First-principles data

| compound | symmetry | theory | reflectance (450 nm) [%] | reflectance (550 nm) [%] | reflectance (633 nm) [%] | reflectance (650 nm) [%] |
|---|---|---|---|---|---|---|
| Ca2 Cu1 Ir3 Si4 | P-4m2 | r2SCAN meta-GGA | 42 | 63 | 73 | 73 |
| C1 Ga1 Mo1 Ti1 | P6₃mc | r2SCAN meta-GGA | 51 | 47 | 48 | 49 |
| Sc3Ni8Ga4 | Fm-3m | r2SCAN meta-GGA | 49 | 58 | 61 | 61 |
| Ca1 Te5 Y4 | I4/m | r²SCAN+rVV10 | 14 | 11 | 27 | 32 |
| FeRh4ZnAl2 | P4/mmm | r2SCAN meta-GGA | 53 | 54 | 53 | 53 |
| Al5 Mg1 Pt6 | C2/m | r2SCAN meta-GGA | 52 | 58 | 58 | 58 |
| N1 Np1 Os1 P1 | P4/nmm | r2SCAN meta-GGA | 36 | 40 | 48 | 49 |
| La6 Sb1 Si2 Te3 | C2/m | r²SCAN+rVV10 | 35 | 33 | 31 | 31 |
| Sc1 Te3 | Cmcm | r²SCAN+rVV10 | 50 | 51 | 52 | 52 |
| Heusler Cu2TiIn | Fm-3m | r2SCAN meta-GGA | 37 | 35 | 41 | 42 |
| La4Bi4O3S8F | I-42m | r²SCAN+rVV10 | 40 | 38 | 36 | 35 |
| Al1 Au3 Y2 | Fmmm | r2SCAN meta-GGA | 39 | 55 | 59 | 59 |
| La3Rh2 | P-3m1 | r2SCAN meta-GGA | 48 | 50 | 50 | 50 |
| Bi1 Mg1 Pt6 | P4/mmm | r2SCAN meta-GGA | 62 | 61 | 59 | 60 |
| Ag1 Mn1 Zr2 | P4/mmm | r2SCAN meta-GGA | 50 | 58 | 64 | 63 |
| Ba1 In2 Pt2 | I4/mmm | r2SCAN meta-GGA | 41 | 61 | 68 | 69 |